DFT results

PET-OMAD-S (machine-learned potential) run on Cs4I3F [Pm-3m, no. 221] (remark: doubtful: the cell and its end members may not have kept one structure) finished: mixing energy relative to CsF and CsI in the Fm-3m structure = 129.4 meV atom⁻¹